Formula & Symmetry & System & Functional & Remark & Result \\
\hline
RuPt$_{2}$ & Immm, no. 71 & - & r²SCAN & - & atomic volume 14.7 Å3/atom \\
Ga4AlAs4N & P1 & - & HSE & - & calculated electronic band gap 1.44 eV \\
ScIn2AlN4 & Amm2 & - & r²SCAN+rVV10 & doubtful & directionally averaged hole effective mass (harmonic mean) 1.157 mₑ \\
MgLaPt & P4/nmm, no. 129 & - & r²SCAN & - & density of electronic states g(E) within roughly 0.2 eV on either side of the Fermi level 0.638 states/eV per atom; isotropically averaged Drude plasma energy 4.078 eV; intraband plasma frequency ω$_{p}$ (E ∥ ab) 4.593 eV; ħω_p,c 2.776 eV; direction-averaged ρλ 15.27 10⁻¹⁶ Ω m²; basal-plane ρλ 12.23 10⁻¹⁶ Ω m² \\
NaAuCdS$_{2}$ & P3m1, no. 156 & - & r²SCAN & - & enthalpy of formation -0.68 eV per atom \\
Cu3Au-type Mn$_{3}$Pt & - & uniaxial [110] strain of -1.2% & r²SCAN & - & net spin moment 3.09 μB per atom \\
HfSeTe & P3m1, no. 156 & +2% (0001) biaxial strain & optB88-vdW & - & lowest Γ-point phonon frequency excluding acoustic modes (imaginary reported as negative) 84.56 cm⁻¹ \\
CuZn$_{2}$AlSe$_{4}$ & I$\bar{4}$2m, no. 121 & - & GGA-PBEsol & - & bulk modulus 69 GPa \\